Calculated properties

| Compound | Space group | Method | Modulus of elasticity in shear [GPa] | Young modulus [GPa] |
|---|---|---|---|---|
| VPdAu | Imm2 | DFT (LDA) | 95 | 251 |